First-principles data

Calculations on orthorhombic HfZrCrN₃ in Imm2 with SevenNet-l3i5 (machine-learned potential) yield a frequency of the lowest Γ-point optical mode (negative values denote imaginary frequencies) of 102.0 cm^-1. Calculations on delafossite CuInO₂ with PW91 yield a frequency of the lowest Γ-point optical mode (negative values denote imaginary frequencies) of 115.9 cm^-1.